Simulation summary

Crystal  Space group  System  Method  Remark  Result
intermetallic V6W5Mo  C2/m  -  OFR2  -  DOS within ~0.4 eV of EF 0.917 states/eV per atom
In2Ga5GeP2Sb6  Cm  middle pair  vdW-DF-C09  -  DOS within ~0.4 eV of EF 0.089 states/eV per atom
intermetallic Zr2V3Pt  P63/mmc  -  r2SCAN+SOC  -  DOS within ~0.4 eV of EF 0.915 states/eV per atom
InClBr2  C2  sheet, 3 layers  rVV10  -  E_vac − E_CBM 5.0 eV
ZrIBr2  Amm2  Se substituting for Br (site 1 of 3), 1 in 16  r2SCAN+D3(BJ)  -  substitution energy 0.4 eV
thallium gold oxide TlAu3O6  C2/m  Pb_Au (site 2 of 2), 1 in 9  HSE06 hybrid DFT  -  theoretical largest spacing between adjacent energy levels near the Fermi level 0.863 eV; theoretical highest occupied to lowest unoccupied eigenvalue gap 0.863 eV; net spin magnetic moment per cell 1 Bohr magnetons; largest local spin magnetic moment μ_spin 0.216 Bohr magnetons
intermetallic InSn(001) slab  Pmmn  20.1 Å film  DFT-LDA  doubtful: it includes the strain energy of another functional's geometry  specific surface energy 0.4 J/m2
intermetallic Sr2Ag  C2/m  -  r2SCAN meta-GGA  -  DOS within ~0.4 eV of EF 0.802 states/eV per atom
CdMgTeS  Cm  -  DFT-LDA  doubtful  direction-averaged hole mass mh (harmonic mean) 0.615 m_0
CdHfF6  Fm-3m  (001) surface, 12.6 Å film  r2SCAN+D3(BJ)-ATM  -  theoretical lowest direct band-gap energy E_dir 6.142 eV
intermetallic HfVCo4  F-43m  Vac_V×, 24-atom cell  MS-PBEl  doubtful  net spin magnetic moment per cell 17.77 Bohr magnetons
lanthanum manganese iridium silicide La2MnIr3Si4  P-4m2  Mn_La×, 30-atom cell  DFT (PBEsol)  -  DOS within ~0.4 eV of EF 0.664 states/eV per atom; electron spin polarization in an energy window around EF -18.30 %; net spin magnetic moment per cell 9.67 Bohr magnetons; largest local spin magnetic moment μ_spin 3.737 Bohr magnetons
barium palladium telluride BaPdTe  P-6m2  V_Ba× (site 2 of 2), 36-atom cell, from the pure elements  SevenNet-0 (machine-learned potential)  -  ΔEf 3.0 eV
Re2SSe3  P-1  -  HSE06+D3(BJ)  -  theoretical largest spacing between adjacent energy levels near the Fermi level 1.623 eV; theoretical highest occupied to lowest unoccupied eigenvalue gap 1.623 eV
RaO  Fm-3m  (110) surface, 10.0 Å film  PET-MAD-S 1.6 (machine-learned potential)  -  specific surface energy 0.7 J/m2
HfTi3C2Se2  P3m1  N substituting for C (next to 3 Hf and 3 Ti), 1 in 8  MACE-MPA-0+D3(BJ) (machine-learned potential)  -  substitution energy -1.6 eV
Mg2GeSe4  I-42m  -  PET-OMat-S (machine-learned potential)  -  stiffness matrix element C44 18.42 GPa; Poisson's ratio (Voigt–Reuss–Hill average) 0.310; polycrystalline P-wave velocity 3.374 km s⁻¹; isotropic aggregate VS 1.771 km s⁻¹; θD from elastic constants 193.3 K
langasite-type Ca3Ga3Si2TaO14  -  F_O (next to 1 Ga and 1 Ta), 1 in 28  HSE06 hybrid DFT  -  theoretical largest spacing between adjacent energy levels near the Fermi level 5.364 eV; theoretical highest occupied to lowest unoccupied eigenvalue gap 0.000 eV
Sr2Au3Al6  P-62m  -  r2SCAN meta-GGA  -  DOS within ~0.4 eV of EF 0.402 states/eV per atom
Al2In5PAs6  Imm2  Hf_In (site 2 of 5), 1 in 10  r2SCAN+D3(BJ)-ATM  -  substitution energy 0.4 eV
BaPd2Ga  R-3m  (11-20) surface, 6.6 Å film  HSE06 hybrid DFT  -  work function Φ 3.1 eV
Cr4GeC2As  P-6m2  P_C, 1 in 8  HSE06 hybrid DFT  -  DOS within ~0.4 eV of EF 0.231 states/eV per atom; electron spin polarization in an energy window around EF 7.27 %; largest local spin magnetic moment μ_spin 2.860 Bohr magnetons
VCr2Mn3  P4/mmm  -  PET-OMat-S (machine-learned potential)  -  stiffness matrix element C44 95.18 GPa; Poisson's ratio (Voigt–Reuss–Hill average) 0.279; polycrystalline P-wave velocity 6.551 km s⁻¹; isotropic aggregate VS 3.628 km s⁻¹; θD from elastic constants 534.9 K
Zn2GeSi2O8  C2/m  -  r2SCAN meta-GGA  -  cell parameter a 12.61 Å; unit cell dimension b 2.944 Å; cell parameter along the c axis 9.471 Å; volumetric mass density 4.569 g cm⁻³; average nearest-neighbor distance 1.713 Å; cell angle beta (conventional cell) 126.7 degrees